Calculated properties

Compound & Theory & W_sep [J/m2] & Shortest nearest-neighbor distance across the interface [angstrom] & Interface dipole barrier [eV] \\
\hline
trigonal MgO2H2(0001) on a cubic GaSb(111)A substrate & r²SCAN+rVV10 & 0.287 & 2.73 & -0.478 \\
orthorhombic SrZrO3(010) on a PbFCl-type LaSF(001) substrate & r²SCAN+rVV10 & 1.20 & 2.40 & -1.40 \\